Q: What does r2SCAN meta-GGA give for V_Ga (q = 0) (site 3 of 3) in Ca4MgGa3 in P4/mmm (periodic cell with 32 atoms)?
A: The mean outward shift of the defect site's first shell of neighbours is -0.009 Å and the largest shift of a host atom is 0.016 Å.

Q: What does r2SCAN meta-GGA give for a neutral P vacancy in Nb2CP in P63/mmc (32-atom cell)?
A: The mean outward shift of the defect site's first shell of neighbours is 0.041 Å and the largest shift of a host atom is 0.052 Å.